WMoRu2 (No. 47) was studied in HSE06, where its electronic DOS in a window of about ±0.2 eV centered on the Fermi energy equals 0.721 states/eV per atom and its mean Fermi speed equals 7.079 10⁵ m/s. Within PBEsol, ScZr2Si (No. 119) (in the ScZr2Al lattice) is found to have an electronic DOS in a window of about ±0.2 eV centered on the Fermi energy of 1.084 states/eV per atom, a mean Fermi speed of 2.651 10⁵ m/s, a Drude ħω_p (rms average over x, y and z) of 3.351 eV, a basal-plane Drude plasma energy ħω_p of 3.636 eV, an ωp ∥ c of 2.689 eV and a ⟨ρλ⟩ (orientational average) of 13.22 10⁻¹⁶ Ω m². Within r²SCAN, TaNb2C2 (No. 71) is found to have an electronic DOS in a window of about ±0.2 eV centered on the Fermi energy of 0.351 states/eV per atom, a Drude ħω_p (rms average over x, y and z) of 4.513 eV and a ⟨ρλ⟩ (orientational average) of 14.33 10⁻¹⁶ Ω m². CoNiW2P4 (No. 164) was studied in r²SCAN+rVV10, where its electronic DOS in a window of about ±0.2 eV centered on the Fermi energy equals 0.304 states/eV per atom. CaLaRu2Sn2 (No. 99) (+1.5% biaxial strain parallel to (001)) was studied in HSE12s, where its electronic DOS in a window of about ±0.2 eV centered on the Fermi energy equals 0.436 states/eV per atom, its strain energy equals 6.374 meV atom⁻¹ and its mean in-plane stress (negative in compression) equals 2.828 GPa. Hf3MoIr2 (No. 65) was studied in MS2, where its electronic DOS in a window of about ±0.2 eV centered on the Fermi energy equals 0.422 states/eV per atom. YNi2In4 (No. 139) was studied in SCAN+rVV10, where its electronic DOS in a window of about ±0.2 eV centered on the Fermi energy equals 0.567 states/eV per atom. Ti3S4Se2 (No. 156) was studied in r²SCAN+rVV10, where its electronic DOS in a window of about ±0.2 eV centered on the Fermi energy equals 0.175 states/eV per atom. Within LDA, Pb2GeSi (No. 156) is found to have an electronic DOS in a window of about ±0.2 eV centered on the Fermi energy of 0.372 states/eV per atom. Sc2HfPd (No. 123) was studied in vdW-DF3-opt2, where its electronic DOS in a window of about ±0.2 eV centered on the Fermi energy equals 1.108 states/eV per atom and its mean Fermi speed equals 3.131 10⁵ m/s. Within PBEsol, CrMn2Ga (No. 225) (remark: doubtful) is found to have an electronic DOS in a window of about ±0.2 eV centered on the Fermi energy of 0.788 states/eV per atom, a mean Fermi speed of 2.211 10⁵ m/s, a spin polarization near the Fermi level of -74.70 %, a shear modulus (VRH average) of 96.02 GPa, a modulus of elasticity (Hill average) of 252.1 GPa and a single-crystal elastic constant C11 of 311.7 GPa. Within PBEsol, Nb3Ru4Mo (P4/mmm) (on the lattice of Nb3W4Mo) is found to have an electronic DOS in a window of about ±0.2 eV centered on the Fermi energy of 1.629 states/eV per atom. NbW4 (No. 87) was studied in SG4, where its electronic DOS in a window of about ±0.2 eV centered on the Fermi energy equals 0.387 states/eV per atom. Ti2SSeTe2 (No. 156) (-2.4% biaxial strain parallel to (0001)) was studied in HSE06, where its electronic DOS in a window of about ±0.2 eV centered on the Fermi energy equals 0.315 states/eV per atom. YCu4Ag (No. 216) was studied in PBEsol, where its electronic DOS in a window of about ±0.2 eV centered on the Fermi energy equals 0.578 states/eV per atom, its shear modulus (VRH average) equals 42.23 GPa, its modulus of elasticity (Hill average) equals 113.9 GPa, its single-crystal elastic constant C11 equals 181.9 GPa, its single-crystal elastic constant C12 equals 97.28 GPa and its single-crystal elastic constant C44 equals 42.17 GPa. Within WC, Ti6Cd2Cu (No. 69) (+0.75% uniaxial strain parallel to [010]) is found to have an electronic DOS in a window of about ±0.2 eV centered on the Fermi energy of 0.849 states/eV per atom. Within optB86b-vdW, Zn2BC2 (No. 139) is found to have an electronic DOS in a window of about ±0.2 eV centered on the Fermi energy of 0.148 states/eV per atom. Within r²SCAN, Ba4Cd (I4/m) is found to have an electronic DOS in a window of about ±0.2 eV centered on the Fermi energy of 1.166 states/eV per atom. CrB-type SrSi (Cmcm) was studied in LDA, where its electronic DOS in a window of about ±0.2 eV centered on the Fermi energy equals 0.393 states/eV per atom. Within PBEsol, Cu2HgGeSe2Te2 (No. 42) is found to have an electronic DOS in a window of about ±0.2 eV centered on the Fermi energy of 0.098 states/eV per atom, a shear modulus (VRH average) of 21.70 GPa, a modulus of elasticity (Hill average) of 57.99 GPa, a Poisson's ratio from the Hill-averaged bulk and shear moduli of 0.336, a polycrystalline longitudinal sound velocity of 3.632 km s⁻¹ and a S-wave velocity of the polycrystalline material of 1.804 km s⁻¹. Mo5As2P3 (No. 187) (in the Ta5As2P3 lattice) was studied in N12, where its electronic DOS in a window of about ±0.2 eV centered on the Fermi energy equals 0.497 states/eV per atom. CsCl-type nickel monoaluminide (uniaxial ε_[110] = +2%, ε⊥ = 0) was studied in mBEEF, where its electronic DOS in a window of about ±0.2 eV centered on the Fermi energy equals 0.401 states/eV per atom, its mean Fermi speed equals 7.274 10⁵ m/s, its strain energy equals 5.154 meV atom⁻¹ and its longitudinal stress in uniaxial tension (+) or compression (−) equals 6.733 GPa. Within HSE06, WRu2Zn (No. 225) (at a pressure of 7.5 GPa) is found to have an electronic DOS in a window of about ±0.2 eV centered on the Fermi energy of 0.067 states/eV per atom. Mg3Y2Hf (No. 123) was studied in mBEEF, where its electronic DOS in a window of about ±0.2 eV centered on the Fermi energy equals 0.856 states/eV per atom. Within HSEsol, RuZn2Al6 (P-62m) is found to have an electronic DOS in a window of about ±0.2 eV centered on the Fermi energy of 0.326 states/eV per atom. Ti4InAlC2 (No. 187) was studied in HSE06, where its electronic DOS in a window of about ±0.2 eV centered on the Fermi energy equals 0.233 states/eV per atom. PdSn2 (Fm-3m) (-3% uniaxial strain along [001]) was studied in revTPSS, where its electronic DOS in a window of about ±0.2 eV centered on the Fermi energy equals 0.386 states/eV per atom, its mean Fermi speed equals 9.460 10⁵ m/s and its longitudinal stress in uniaxial tension (+) or compression (−) equals -1.795 GPa. TaMo2 (Cmcm) (on the lattice of WMo2) was studied in r²SCAN, where its electronic DOS in a window of about ±0.2 eV centered on the Fermi energy equals 0.472 states/eV per atom, its Drude ħω_p (rms average over x, y and z) equals 7.529 eV and its ⟨ρλ⟩ (orientational average) equals 7.588 10⁻¹⁶ Ω m². Within LDA, Nb3W5 (No. 5) is found to have an electronic DOS in a window of about ±0.2 eV centered on the Fermi energy of 0.472 states/eV per atom. CaZrIr2 (No. 123) (-3% biaxial strain parallel to (001)) was studied in LDA, where its electronic DOS in a window of about ±0.2 eV centered on the Fermi energy equals 0.358 states/eV per atom. Within r²SCAN, RuCu (No. 141) is found to have an electronic DOS in a window of about ±0.2 eV centered on the Fermi energy of 0.976 states/eV per atom, a mean Fermi speed of 3.356 10⁵ m/s, a Drude ħω_p (rms average over x, y and z) of 5.334 eV, a basal-plane Drude plasma energy ħω_p of 5.653 eV, an ωp ∥ c of 4.630 eV and a ⟨ρλ⟩ (orientational average) of 6.689 10⁻¹⁶ Ω m². V6ZnAu (No. 200) was studied in r²SCAN, where its electronic DOS in a window of about ±0.2 eV centered on the Fermi energy equals 1.112 states/eV per atom, its spin polarization near the Fermi level equals 29.12 % and its largest local magnetic moment (spin contribution) equals 0.439 Bohr magnetons.